Calculated properties

| crystal | symmetry | system | method | remark | result | experiment |
|---|---|---|---|---|---|---|
| Zn5O4 | Cm | - | r2SCAN meta-GGA | - | total magnetic moment per atom 0.00 μB per atom | - |
| stannic sulfide | P4₂/nmc, no. 137 | - | r2SCAN+rVV10 | - | bulk modulus 30 GPa | SnS2 (P-3m1): bulk modulus 27.9 GPa |
| LaCuSiTe4 | Cc | - | HSE06+D3 | - | average volume per atom 28.7 Å3/atom | - |
| TeSO₆ | P1̄, no. 2 | - | r2SCAN+U+rVV10 | - | ρ 4.21 g cm⁻³ | - |
| CeMnCl6 | P42nm | - | r2SCAN+U | - | ρ 3.04 g cm⁻³; energy relative to competing phases 32 meV atom⁻¹ | - |
| potassium neodymium tetraphosphate | P2₁, no. 4 | - | r2SCAN0 | 4f levels left out | calculated energy band gap 8.59 eV | - |
| B₆C₁₂N₇ | R3̄c, no. 167 | - | r2SCAN+rVV10 | - | formation energy -0.64 eV per atom | - |
| VPd₄Cu₃ | Im3̄m, no. 229 | - | r2SCAN meta-GGA | - | total magnetic moment per atom 0.00 μB per atom | - |
| LaBiSbO₆ | P2₁/c, no. 14 | - | r2SCAN+rVV10 | - | calculated smallest valence-to-conduction band separation at the same k-point 1.80 eV | - |
| MgBeC | P6₃/mmc, no. 194 | - | r2SCAN+rVV10 | - | average volume per atom 9.5 Å3/atom | - |
| Mn₅ZrO₈ | C222₁, no. 20 | - | r2SCAN meta-GGA | - | rigidity modulus 42 GPa; E 114 GPa | - |
| vanadium(IV) oxide | Cmcm, no. 63 | - | r2SCAN+U | - | total magnetic moment per atom 0.00 μB per atom | - |
| Mg₁₉SiN₁₀S₂ | P6₃/mmc, no. 194 | (0001) surface | r2SCAN meta-GGA | may be polar | γ_surf 1.28 J/m2 | - |
| Cu2MoO3 | P1 | - | r2SCAN meta-GGA | - | ρ 5.78 g cm⁻³; energy relative to competing phases 41 meV atom⁻¹; cohesion energy 5.00 eV per atom; total density of states (TDOS) at E_F 0.16 per eV per atom | - |
| CaB2H8 | C222 | - | r2SCAN meta-GGA | - | total magnetic moment per atom 0.00 μB per atom | - |
| Co₄GeSi₃ | R3, no. 146 | - | r2SCAN meta-GGA | - | total magnetic moment per atom 0.00 μB per atom | - |